DFT results

With PBE, we obtain for NiAl2 (Immm) an atomic volume of 13.5 A^3/atom.